Simulation summary

CCHCHCHCHCO(a) → CHCHCHCHC(a) + CO(a) on the rhodium (111) surface | harmonic transition-state theory on RPBE//rev-vdW-DF2 | lg(k_fwd/s⁻¹) at 200 °C: 7.7 | lg(k_fwd/s⁻¹) at 300 °C: 8.8 | lg(k_fwd/s⁻¹) at 400 °C: 9.6 | lg(k_rev/s⁻¹) at 300 °C, site-normalised, unit coverages: 0.0
reaction TiCpCl3* → Ti(cyclo[CCHCHCHCH])Cl3* + H* on Si-terminated C54-TiSi2(111) | harmonic transition-state theory on r²SCAN+rVV10//rev-vdW-DF2 (remark: the same calculation in rev-vdW-DF2 missed its lab check on barriers) | lg(k_fwd/s⁻¹) at 200 °C: 3.4 | lg(k_fwd/s⁻¹) at 300 °C: 5.0 | lg(k_fwd/s⁻¹) at 400 °C: 6.1 | lg(k_rev/s⁻¹) at 300 °C, site-normalised, unit coverages: 3.4 | log10 of the reaction probability per incident gas molecule at 300 °C: -7.3
reaction Sc(C2H5)Cp2* → Sc(C2H4)Cp2* + H* on Al/Sc-terminated Al3Sc(111) | harmonic transition-state theory on optB88-vdW//rev-vdW-DF2 (remark: the same calculation in rev-vdW-DF2 missed its lab check on barriers) | lg(k_fwd/s⁻¹) at 200 °C: 5.5 | lg(k_fwd/s⁻¹) at 300 °C: 7.0 | lg(k_fwd/s⁻¹) at 400 °C: 8.1 | lg(k_rev/s⁻¹) at 300 °C, site-normalised, unit coverages: 4.7
dissociation of adsorbed cyclo[C(CH₂CH₃)CH₂CH₂CH₂CH] into cyclo[C(CH₂CH₃)CH₂CH₂CHCH]* and H* on Ru(10-11) | harmonic transition-state theory on optB88-vdW//rev-vdW-DF2 (remark: the same calculation in rev-vdW-DF2 missed its lab check on barriers) | lg(k_fwd/s⁻¹) at 200 °C: 10.3 | lg(k_fwd/s⁻¹) at 300 °C: 10.8 | lg(k_fwd/s⁻¹) at 400 °C: 11.1 | lg(k_rev/s⁻¹) at 300 °C, site-normalised, unit coverages: 5.6 | log10 of the reaction probability per incident gas molecule at 300 °C: 0.0
the reaction Ta(CH3O)3* → Ta(CH3O)2* + CH3O* on Al-terminated Al3Ta(110) | harmonic transition-state theory on optB88-vdW//rev-vdW-DF2 (remark: the same calculation in rev-vdW-DF2 missed its lab check on barriers) | lg(k_fwd/s⁻¹) at 200 °C: 5.9 | lg(k_fwd/s⁻¹) at 300 °C: 7.2 | lg(k_fwd/s⁻¹) at 400 °C: 8.1 | lg(k_rev/s⁻¹) at 300 °C, site-normalised, unit coverages: 9.1
surface decomposition of C₂H₄* to CH₂CH* + H* on the Si termination of Mo₅Si₃(110) | harmonic transition-state theory on optB88-vdW//rev-vdW-DF2 (remark: the same calculation in rev-vdW-DF2 missed its lab check on barriers) | lg(k_fwd/s⁻¹) at 200 °C: 4.7 | lg(k_fwd/s⁻¹) at 300 °C: 6.0 | lg(k_fwd/s⁻¹) at 400 °C: 7.0 | lg(k_rev/s⁻¹) at 300 °C, site-normalised, unit coverages: 7.0 | log10 of the reaction probability per incident gas molecule at 300 °C: 0.0
*Al(CH₃)₃ decomposition to *Al(CH₃)₂ + *CH₃ over the Al-terminated (100) facet of RuAl already covered by 22.3 Ru adatoms per nm², surface cell area 1.07 nm² | harmonic transition-state theory on r²SCAN+rVV10//rev-vdW-DF2 (remark: the same calculation in rev-vdW-DF2 missed its lab check on clean surfaces' barriers; the program warned about an electronic state; an adsorbed state may be short-lived; it may split as it lands; the layer is metastable; no saddle was found on the path; may be too fast, as any rise to the separated fragments isn't counted) | lg(k_fwd/s⁻¹) at 200 °C: 13.0 | lg(k_fwd/s⁻¹) at 300 °C: 13.1 | lg(k_fwd/s⁻¹) at 400 °C: 13.1
the reaction Al(C2H5)2F* → Al(C2H5)F* + C2H5* on Al/Ir-terminated IrAl(110) | harmonic transition-state theory on rev-vdW-DF2 (remark: this method missed its lab check on barriers) | lg(k_fwd/s⁻¹) at 200 °C: 11.3 | lg(k_fwd/s⁻¹) at 300 °C: 11.6 | lg(k_fwd/s⁻¹) at 400 °C: 11.8 | lg(k_rev/s⁻¹) at 300 °C, site-normalised, unit coverages: 8.0 | log10 of the reaction probability per incident gas molecule at 300 °C: 0.0
bond scission in CH₂NH₂* yielding CHNH₂* + H* on Si-terminated TiSi(210) (axes chosen so that b < c < a) | harmonic transition-state theory on r²SCAN+rVV10//rev-vdW-DF2 (remark: the same calculation in rev-vdW-DF2 missed its lab check on barriers) | lg(k_fwd/s⁻¹) at 200 °C: 5.1 | lg(k_fwd/s⁻¹) at 300 °C: 6.6 | lg(k_fwd/s⁻¹) at 400 °C: 7.6 | lg(k_rev/s⁻¹) at 300 °C, site-normalised, unit coverages: 4.5
Al(C₂H₅)₃F(ads) → Al(C₂H₅)₂F(ads) + C₂H₅(ads) on Al₃Ti(110) with Al termination | harmonic transition-state theory on rev-vdW-DF2 (remark: this method missed its lab check on barriers) | lg(k_fwd/s⁻¹) at 200 °C: 7.6 | lg(k_fwd/s⁻¹) at 300 °C: 8.4 | lg(k_fwd/s⁻¹) at 400 °C: 8.9 | lg(k_rev/s⁻¹) at 300 °C, site-normalised, unit coverages: 6.4
reaction SiH4* + Cl* → SiH3* + HCl* on Si-terminated ZrSi2(021) (axes c < a < b) | harmonic transition-state theory on r²SCAN+rVV10//rev-vdW-DF2 (remark: the same calculation in rev-vdW-DF2 missed its lab check on barriers; probably too high; only an estimate, as no saddle converged) | base-10 logarithm of the per-site forward rate constant in s⁻¹ at 200 °C and unit coverages: -1.7 | base-10 logarithm of the per-site forward rate constant in s⁻¹ at 300 °C and unit coverages: 0.8 | base-10 logarithm of the per-site forward rate constant in s⁻¹ at 400 °C and unit coverages: 2.6 | lg(k_rev/s⁻¹) at 300 °C, site-normalised, unit coverages: 6.5
elementary step *MoF₅ + *BH₂ → *MoF₄ + *BH₂F on the Mo(110) surface | harmonic transition-state theory on RPBE//rev-vdW-DF2 (remark: the saddle is only one stage's, and another may be higher; DFT didn't follow the whole path) | base-10 logarithm of the per-site forward rate constant in s⁻¹ at 200 °C and unit coverages: 3.6 | base-10 logarithm of the per-site forward rate constant in s⁻¹ at 300 °C and unit coverages: 5.2 | base-10 logarithm of the per-site forward rate constant in s⁻¹ at 400 °C and unit coverages: 6.3 | lg(k_rev/s⁻¹) at 300 °C, site-normalised, unit coverages: 3.6